Computed values

Within RPBE//rev-vdW-DF2, the reaction (CH3)3CNH2* → (CH3)3CNH* + H* on Mo(110) precovered with 2.9 (CH3)3CN per nm² (1.75 nm² cell) is found to have a transition-state level on the energy profile, with the gas-phase reactant as zero of 2.44 eV.
the H2O* → OH* + H* step on the (10-15) facet of Ru precovered with 1.2 DMBD per nm² (1.69 nm² cell, dmbd: 2,3-dimethylbutadiene) was studied in r2SCAN+rVV10//rev-vdW-DF2 (remark: the same calculation in rev-vdW-DF2 missed its lab check on clean surfaces' barriers; any barrier to entering the layer is left out), where its transition-state level on the energy profile, with the gas-phase reactant as zero equals -0.46 eV.
Within r2SCAN+rVV10//rev-vdW-DF2, the reaction BH3* → BH2* + H* on Rh(211) precovered with 1.7 hfac per nm² (1.78 nm² cell, hfac: hexafluoroacetylacetonate) (remark: the same calculation in rev-vdW-DF2 missed its lab check on clean surfaces' barriers; the layer has a lower arrangement that the search missed; the search may have missed a lower arrangement of the layer; any barrier to entering the layer is left out; the slab's lower magnetic state isn't used) is found to have a transition-state level on the energy profile, with the gas-phase reactant as zero of -2.70 eV.